Computed values

SevenNet-l3i5 (machine-learned potential) run on Hf3W3Al2C4 (P3m1) finished: polycrystalline shear modulus in the Voigt-Reuss-Hill approximation = 43.58 GPa, E_VRH = 120.4 GPa, c11 = 229.5 GPa, c12 = 137.7 GPa, c13 = 141.1 GPa, c33 = 221.1 GPa
PBE0 run on KLaTi2O6 (Amm2), at 4 GPa finished: calculated direct gap Eg,dir = 4.248 eV
DFT (PBEsol) run on Hf3TiO8 (P-4m2) (remark: without LO-TO splitting) finished: top zone-centre optical mode = 706 cm⁻¹
rev-vdW-DF2 run on NbWMo2Se8 (Pmm2) finished: lowest optical-branch frequency at the BZ center (negative for an imaginary mode) = 21.71 cm⁻¹
PET-OMAD-S (machine-learned potential) run on Be5S4Se (I-4m2) finished: c44 = 74.90 GPa, VRH Poisson's ratio = 0.225, longitudinal sound velocity vl (polycrystalline) = 7.688 km/s, aggregate shear-wave velocity VS = 4.578 km/s, θD from elastic constants = 616.1 K
PET-OMat-S (machine-learned potential) run on CoPd (P63/mmc) finished: atomic volume = 13 Å3/atom
GFN1-xTB (tight binding) run on PbGe7 (P3m1), +3.6% axial strain in the [1-100] direction finished: atomic volume = 27 Å3/atom
PET-OMAD-S (machine-learned potential) run on YGa2AlN4 (Pm), +1.6% biaxial strain in the (001) plane, other dimensions held finished: strain-induced change in total energy = 6.851 meV atom⁻¹, average in-plane stress (tensile positive) = 5.179 GPa
DFT-LDA run on Sr2HgH6 (I4/mmm) finished: mean density of states in a window of roughly ±0.2 eV centred on EF = 0.051 states/eV per atom
PET-OMat-S (machine-learned potential) run on Na3As (P63/mmc) finished: lowest optical-branch frequency at the BZ center (negative for an imaginary mode) = 56.56 cm⁻¹
PET-OMat-S (machine-learned potential) run on Fe2CTe (Pmc21) finished: atomic volume = 13 Å3/atom
PBE0 run on KCdSb (P4/nmm) finished: calculated band-gap energy = 0.0 eV
PBE+D3(BJ) run on CdZnSe2 (P3m1), +1.5% axial strain in the [0001] direction finished: atomic volume = 26 Å3/atom
r2SCAN meta-GGA run on Pb7SSe3Te3 (Cm) finished: calculated direct gap Eg,dir = 0.803 eV
DFT (PBE) run on In2SiGeO7 (Cm), +1.6% uniaxial strain along [001] finished: conduction-band effective mass = 0.30 m_0
GFN1-xTB (tight binding) run on Ge7Si (R3), shear strain of +2.25% between the [0001] and [1-100] directions finished: calculated band-gap energy = 0.0 eV